When ZnTl2I4 (P21, monoclinic) is calculated with hybrid DFT (HSE06), the calculated Eg^dir is 3.55 eV.

We ran hybrid DFT (HSE06) on La2N4C (R-3m, rhombohedral) and found that its calculated Eg^dir is 2.39 eV.